Simulation summary

At the PBEsol level, BaCaZr2O6 (Amm2) shows a mean electron effective mass of 0.78 m_e.
According to r2SCAN+D3(BJ)-ATM, BiO5P (Cc, #9) has a mean electron effective mass of 1.28 m_e.